At the r2SCANh level, Sb4Ta2O11 [P-1] shows a theoretical Eg^dir of 3.701 eV.

At the HSE06 level, Sc6AsP2Sb3 [C2/m] shows a theoretical E_gap of 0.00 eV.

According to r2SCAN, Ti2BaCaO6 [P4mm] (using the CaPbTi2O6 cell parameters) (remark: doubtful) has a mean nearest-neighbour (NN) spacing of 2.019 Å.

According to r2SCAN, Ir6CrV [P4/mmm] has a formation enthalpy of -0.38 eV atom⁻¹.